Q: What does r2SCAN give for moly disilicide (I4/mmm, no. 139) (C11b structure, equibiaxial tension in the (100) plane, out-of-plane stress relaxed)?
A: The biaxial modulus (at small strain) is 525 GPa.

Task: estimate the r2SCAN result for titanium(III) nitride (Fm-3m, no. 225) (biaxial tension, εxx = εyy, σzz = 0, z ⊥ (110)).
Answer: biaxial modulus (at small strain) 632 GPa

Task: estimate the r2SCAN result for NiAl (Pm-3m) (in biaxial tension in (111), equal strains in the plane, free along its normal).
Answer: biaxial modulus (at small strain) 399 GPa

Task: estimate the r2SCAN result for wolfram (Im-3m, no. 229) (biaxial tension, εxx = εyy, σzz = 0, z ⊥ (100)).
Answer: biaxial modulus (at small strain) 625 GPa

Task: estimate the r2SCAN result for iridium (Fm-3m, no. 225) (biaxial tension, εxx = εyy, σzz = 0, z ⊥ (100)).
Answer: biaxial modulus (at small strain) 688 GPa

Task: estimate the r2SCAN result for carborundum (P6_3mc, no. 186) (polytype 4H, balanced biaxial tensile strain parallel to (11-20), thickness free to relax).
Answer: biaxial modulus (at small strain) 579 GPa

Q: What does r2SCAN give for Al2O3 (R-3c) (corundum-type structure, in biaxial tension in (11-20), equal strains in the plane, free along its normal)?
A: The biaxial modulus (at small strain) is 548 GPa.

Task: estimate the r2SCAN result for titanium disilicide (Fddd, no. 70) (C54 structure, axes b < a < c, in biaxial tension in (001), equal strains in the plane, free along its normal).
Answer: biaxial modulus (at small strain) 346 GPa